At the PBE+D3(BJ) level, InGaSSe in P3m1 shows an electron band mass of 0.12 m0. At the optB88-vdW level, tetragonal Ga2AlYN4 in I-4, tetragonal (uniaxially strained by +1.6% along [001]) shows an electron band mass of 0.26 m0. According to GGA-PBE, monoclinic VNb2TaO10 in Pm, monoclinic (under an applied pressure of 4.5 GPa) has an electron band mass of 1.16 m0. According to rev-vdW-DF2, monoclinic ordered MoS0.25Se1.75 in Pm, monoclinic (+1.5% biaxial strain in (001), no Poisson relaxation) has an electron band mass of 0.75 m0. At the LDA level, orthorhombic Zn6CdO7 in Imm2, orthorhombic shows an electron band mass of 0.12 m0. At the GGA-PBE level, monoclinic Sn3Ge2SiN8 in Pm, monoclinic (uniaxially strained by -0.75% along [100]) shows an electron band mass of 0.19 m0. According to r2SCAN+rVV10, rhombohedral La2GeI2 in R-3m, rhombohedral has an electron band mass of 0.45 m0. According to PBE+D3(BJ), trigonal ordered InSe0.5S0.5 in P-3m1, trigonal has an electron band mass of 0.10 m0. According to r²SCAN, monoclinic HfSiO4 in P2, monoclinic has an electron band mass of 0.58 m0. According to LDA, Y2Ge2Te5 in P-3m1 has an electron band mass of 0.17 m0. At the GGA-PBEsol level, a sheet of WSSe (+1.6% biaxial strain in its plane) shows an electron band mass of 0.34 m0. At the GGA-PBEsol level, SrSc2HfO6 in Imm2 (at 16 GPa) shows an electron band mass of 1.29 m0. According to GGA-PBEsol, a sheet of CaH2O2 (lattice parameters set to CdH2O2 values) has an electron band mass of 0.75 m0. At the mBJ level, rhombohedral Ta2CuNaO6 in R3, rhombohedral (under an applied pressure of 2 GPa) shows an electron band mass of 0.76 m0. At the GGA-PBEsol level, orthorhombic GaBiO3 in Imma, orthorhombic shows an electron band mass of 0.28 m0. In the lab, unstrained ZnSe (cubic, F-43m) shows an electron mass of 0.16 m_e. According to GGA-PBE, wurtzite ZnSe in P63mc, hexagonal (+3% biaxial strain in (0001), no Poisson relaxation) has an electron band mass of 0.08 m0.